DFT results

gas-phase reaction Ru(EtCp)Et(CO)2 + SiH4 → Ru(EtCp)H(CO)2 + SiH3Et
functional: PBE0-D3(BJ)
remark: not checked against measurements; oxidative addition wasn't searched
single-step enthalpy barrier at 298 K from separated reactants: 286.4 kJ mol⁻¹
activation entropy at 298 K and 1 bar for a single step, relative to separated reactants: -155 J/(mol K)

the gas-phase reaction TiEt4 + NH3 → TiEt3(NH2) + C2H6
functional: ωB97M(2)//PBE0-D3(BJ)
remark: not checked against measurements; the barrier from the reactants' complex may be much higher
single-step enthalpy barrier at 298 K from separated reactants: 42.4 kJ mol⁻¹

gas-phase reaction SbH2Cl → SbH + HCl
functional: PBE0-D3(BJ)//ωB97M-V
remark: not checked against measurements; the products need a change of spin
enthalpy of activation at 298 K (one step): 199.5 kJ mol⁻¹

the gas-phase reaction Al(N(CH3)2)2(MeCp) → AlH(N(CH3)2)2 + cyclo[C(CH2)CHCHCHCH]
functional: ωB97M-V//PBE0-D3(BJ)
remark: this method missed its lab check on main-group barriers; a bond opens before this saddle, over an unknown barrier
activation enthalpy at 298 K (one step): 213.7 kJ mol⁻¹

the gas-phase ligand exchange TaI5 + Al(C2H5)3 → Ta(C2H5)I4 + Al(C2H5)2I
functional: r²SCAN-D4//ωB97X-D3(BJ)
remark: not checked against measurements
H(TS) − H(separated reactants) at 298 K on the singlet (S = 0) surface: -22.6 kJ mol⁻¹

gas-phase reaction WOBr4 + H2 → W(O)HBr3 + HBr
functional: PBE0-D3(BJ)
remark: not checked against measurements
single-step enthalpy barrier at 298 K from separated reactants: 96.5 kJ mol⁻¹
activation entropy at 298 K and 1 bar for a single step, relative to separated reactants: -116 J/(mol K)

gas-phase reaction HCl + cyclo[NHSiH2NHSiH2] → NH2SiH2NHSiH2Cl, second reactant: a molecular model of a silazane ring of two Si; surface modeled: silicon nitride
functional: PW6B95-D3(BJ)//ωB97X-D3(BJ)
remark: not checked against measurements; a structure keeps a stray imaginary mode
H(TS) − H(separated reactants) at 298 K on the singlet (S = 0) surface: 17.5 kJ mol⁻¹

the gas-phase oxidative addition MoCp2 + H2O → MoHCp2(OH)
functional: PBE0-D3(BJ)//ωB97X-D3(BJ)
remark: the same calculation in ωB97M-V missed its lab check on activation energies
298 K activation enthalpy for the triplet channel measured from the separated-reactant asymptote: 142.3 kJ mol⁻¹

protonolysis reaction BCl3(g) + HI(g) → BCl2I(g) + HCl(g)
functional: PW6B95-D3(BJ)//ωB97X-D3(BJ)
remark: the same calculation in ωB97M-V missed its lab check on activation energies
H(TS) − H(separated reactants) at 298 K on the singlet (S = 0) surface: 98.9 kJ mol⁻¹

gas-phase reaction AlMeCl2 + H2O → AlMeCl(OH) + HCl
functional: CCSD(T)//ωB97M-V
remark: not checked against measurements; the saddle lies below the separated products; the reactants first form a complex; the barrier from the reactants' complex may be much higher
single-step enthalpy barrier at 298 K from separated reactants: -8.1 kJ mol⁻¹

gas-phase reaction ZnCp2 + H2O → ZnCp(OH) + CpH
functional: ωB97M(2)//PBE0-D3(BJ)
remark: not checked against measurements; the barrier from the reactants' complex may be much higher
single-step enthalpy barrier at 298 K from separated reactants: 26.5 kJ mol⁻¹

gas-phase reaction GeH3(OEt) → GeH4 + MeCHO
functional: r²SCAN-D4//PBE0-D3(BJ)
remark: not checked against measurements
enthalpy of activation at 298 K (one step): 250.7 kJ mol⁻¹

gas-phase reaction Mg(NEt2)2 → MgH(NEt2) + EtN=CHMe
functional: PBE0-D3(BJ)
remark: not checked against measurements; the saddle lies below the separated products
enthalpy of activation at 298 K (one step): 123.3 kJ mol⁻¹
entropy of activation at 298 K and 1 bar (one step): -1 J/(mol K)

gas-phase reaction ZnH(NEt2) → ZnH(NHEt) + C2H4
functional: CCSD(T)//PBE0-D3(BJ)
remark: not checked against measurements
enthalpy of activation at 298 K (one step): 269.8 kJ mol⁻¹

gas-phase reaction NbH(NMe2)4 → Nb(NMe2)3 + HNMe2
functional: ωB97M(2)//PBE0-D3(BJ)
remark: not checked against measurements; the saddle lies below the separated products; the products need a change of spin
enthalpy of activation at 298 K (one step): 153.9 kJ mol⁻¹

gas-phase reaction Hf(CH3)2Cp2 → Hf(CH2)Cp2 + CH4
functional: ωB97M(2)//PBE0-D3(BJ)
remark: the same calculation in ωB97M-V missed its lab check on main-group barriers
activation enthalpy at 298 K (one step): 173.6 kJ mol⁻¹